Computed values

Within PBEsol, tetragonal Sc₅TiIn₂N₂ in I4/mmm, tetragonal is found to have a heat of formation of -1.18 eV per atom.
rhombohedral In₄AlP₃As₂ in R3m, rhombohedral was studied in SCAN+rVV10 (remark: doubtful: it includes the strain energy of another functional's geometry), where its heat of formation equals -0.36 eV per atom.
Within r2SCAN+D3(BJ), tetragonal FrNa₂AsO₄ in I-42m, tetragonal is found to have a heat of formation of -1.85 eV per atom.
Within SOGGA, Cd5SnS4Se2 in P-3m1 is found to have a heat of formation of -0.49 eV per atom.
orthorhombic Ag₅Al₃ in Cmmm, orthorhombic was studied in rVV10 (remark: doubtful: it includes the strain energy of another functional's geometry), where its heat of formation equals 0.00 eV per atom.
orthorhombic Ag₂TiSe₃ in Imm2, orthorhombic was studied in MS-B86bl, where its heat of formation equals -0.47 eV per atom.
Within r²SCAN, trigonal SnGeCO₆ in P312, trigonal is found to have a heat of formation of -0.91 eV per atom.
Within PET-MAD-S 1.6 (machine-learned potential), cubic Li₈PoTe₃ in Pm-3m, cubic is found to have a heat of formation of -1.16 eV per atom.
tetragonal SrGaAlS₄ in P4/nbm, tetragonal was studied in BLYP, where its heat of formation equals -1.39 eV per atom.
NaZn2AlS4 in I-42m was studied in PET-MAD-S 1.6+D3(BJ) (machine-learned potential), where its heat of formation equals -1.23 eV per atom.
tetragonal TiPd₂Sn in P4/mmm, tetragonal was studied in PET-OMAD-S (machine-learned potential), where its heat of formation equals -0.58 eV per atom.
InAsO3 in R3m was studied in PBEsol, where its heat of formation equals -1.38 eV per atom.
Within r²SCAN, rhombohedral Ra₄AsP₃H₄ in R3m, rhombohedral is found to have a heat of formation of -0.82 eV per atom.
Lu6CoO12 in R-3 was studied in OFR2 (remark: doubtful: it includes the strain energy of another functional's geometry), where its heat of formation equals -3.01 eV per atom.
Within r²SCAN, Ba3SiO in Imma is found to have a heat of formation of -1.40 eV per atom.
orthorhombic Ag₂CuSnS₄ in Fmm2, orthorhombic was studied in HSE06, where its heat of formation equals -0.25 eV per atom.
tetragonal Sc₃LiAl₂ in P4/mmm, tetragonal was studied in LDA, where its heat of formation equals -0.29 eV per atom.
orthorhombic Cd₂AlPN₄ in Pmn2₁, orthorhombic was studied in PBEsol, where its heat of formation equals -0.49 eV per atom.
Within r²SCAN, monoclinic InBiO₄ in P2/c, monoclinic is found to have a heat of formation of -1.30 eV per atom.
tetragonal Ba₂CoZnN in P4/mmm, tetragonal was studied in HSE06, where its heat of formation equals -0.10 eV per atom.
Sr2Bi2O2Se3 in C2/m was studied in rSCAN (remark: doubtful: it includes the strain energy of another functional's geometry), where its heat of formation equals -1.70 eV per atom.
tetragonal Ca₂In₂O₅ in I-42m, tetragonal was studied in PBEsol, where its heat of formation equals -2.11 eV per atom.
Zn2CoSn in P63/mmc was studied in MACE-MPA-0 (machine-learned potential), where its heat of formation equals -0.01 eV per atom.
monoclinic Sn₂S₃Se in Pm, monoclinic was studied in RPA@r2SCAN, where its heat of formation equals -0.56 eV per atom.